Compound	Theory	Remark	r(Ir···O) of the scissile bond in the transition structure [angstrom]	Magnitude of the TS imaginary frequency with the slab atoms held fixed [cm⁻¹]	Total net Bader charge of the adsorbed species in the TS geometry [e]	ZPE correction to Ea,fwd [eV]
decomposition of the IrO adsorbate to Ir and O adatoms on iridium (100)	rev-vdW-DF2	a much lower path may exist	2.67	149	-0.79	-0.04